Simulation summary

[DFT (PBEsol)] HfMoWTiO8 in Pm (remark: doubtful: the cell and its end members may not have kept one structure): mixing energy relative to HfW2TiO8 and HfMo2TiO8 in the P2/m structure = -12.09 meV atom⁻¹